DFT results

Na2YTe2F in Cmmm by DFT (PBE) => wavenumber of the lowest-lying optical phonon at the Brillouin zone centre (negative if imaginary) 31.37 cm⁻¹
ZrS2, sheet, -1.5% biaxial strain in its plane by DFT-LDA => wavenumber of the lowest-lying optical phonon at the Brillouin zone centre (negative if imaginary) 161.3 cm⁻¹